Computed values

Within r2SCAN, the point defect B$_\text{i}$ in B3 AlP (remark: this charge state isn't settled) is found to have a distance from the B atom to its nearest neighbour, P (charge -1) of 1.82 Å.